First-principles data

- amorphous SiO2 with 4.1 OH per nm², reaction OH* + EtOH → OEt* + H2O (EtOH = ethanol), 1.45 nm² cell, gas at 10 Pa: transition-state theory on r2SCAN+rVV10 (remark: this method missed its lab check on sticking probabilities; a higher saddle may lie on the way; one patch of a glass that a learned potential made; the saddle covers only part of the step; the slab has a lower form) Arrhenius Ea of the reaction from the adsorbed state at 250 °C 1.16 eV, log10 A (s⁻¹), reaction from the adsorbed state, 250 °C 11.5, common logarithm of the forward reaction rate coefficient (per second, from the adsorbed state) at 250 °C 0.3, log10(k_−1/s⁻¹) for the reverse step at 250 °C 6.1, log10 of the reaction probability at 250 °C -8.1